{"compound": "a free-standing (001) film of 6 cation layers cut from antipolar orthorhombic (Pbca) ZrO2", "system": "indexed on a 10.1 × 5.3 × 5.1 Å cell, bare, doped with 2 Al for Zr and 1 O vacancy per 53 Å² cell, dopants in the middle layers", "method": "r2SCAN on r2SCAN+rVV10 geometries", "remark": "not checked against measurements; the doped film is only metastable; includes a rearrangement of a face", "energy to dissolve Al from α-alumina, with the displaced host cations forming monoclinic ZrO2 [eV per Al]": 1.218, "absolute difference in vacuum-level step between the doped and undoped films [eV]": 0.35}